Calculations on ScCrOS2 [Pnma] with r2SCAN yield a bulk modulus of 83 GPa.

With r2SCAN+rVV10, we obtain for rhombohedral CaAu8Bi3 [R3m, rhombohedral] a bulk modulus of 110 GPa.

Calculations on TiO [Fm-3m] with PBEsol yield a bulk modulus of 250 GPa.

With r2SCAN+rVV10, we obtain for orthorhombic K2Cu3US5 [Cmcm, orthorhombic] a bulk modulus of 42 GPa.

Calculations on orthorhombic Sc5SbSe4 [Immm, orthorhombic] with r2SCAN yield a bulk modulus of 83 GPa.

With r2SCAN, we obtain for cubic Mg3ZnTe4 [P-43m, cubic] a bulk modulus of 40 GPa.

Calculations on orthorhombic YPt2Si [Pnma, orthorhombic] with r2SCAN yield a bulk modulus of 157 GPa.

Calculations on anti-bixbyite Mg3P2 with r2SCAN+rVV10 yield a bulk modulus of 63 GPa.

With r2SCAN+rVV10, we obtain for monoclinic Ca2BiF [P21/c, monoclinic] a bulk modulus of 44 GPa.

With r2SCAN+U, we obtain for glaserite-type Na3Fe(PO4)2 a bulk modulus of 85 GPa.

With r2SCAN, we obtain for monoclinic Ca2B2O5 [P21/c, monoclinic] a bulk modulus of 92 GPa.

With r2SCAN+rVV10, we obtain for monoclinic CrPTe3 [C2/m, monoclinic] a bulk modulus of 29 GPa.

Calculations on Ba3NiTa2O9 [P-3m1] with r2SCAN+U yield a bulk modulus of 154 GPa.

Calculations on Y2BC2 [I4/mmm] with r2SCAN yield a bulk modulus of 122 GPa.

Calculations on CaCuN [P42/mmc] with r2SCAN+rVV10 yield a bulk modulus of 106 GPa.

With r2SCAN+U, we obtain for Hg2Mn3O8 [C2/m] a bulk modulus of 145 GPa.

With r2SCAN, we obtain for hexagonal Hf2Zr2AuC3 [P63/mmc, hexagonal] a bulk modulus of 190 GPa.

With r2SCAN, we obtain for Ta4BeAl [P4/mcc] a bulk modulus of 193 GPa.

With r2SCAN+rVV10, we obtain for MgNiIn4 [P4/mmm] a bulk modulus of 55 GPa.

Calculations on V2CAs [P63/mmc] with r2SCAN yield a bulk modulus of 215 GPa.

Calculations on tetragonal SnV2O6 [P42/mnm, tetragonal] with r2SCAN yield a bulk modulus of 242 GPa.

With r2SCAN+rVV10, we obtain for monoclinic Hf2SeS5 [Pm, monoclinic] a bulk modulus of 43 GPa.

Calculations on Ba8La [I4/mmm] with r2SCAN yield a bulk modulus of 9 GPa.

With r2SCAN+rVV10, we obtain for tetragonal Hf2Zn [I4/mmm, tetragonal] a bulk modulus of 121 GPa.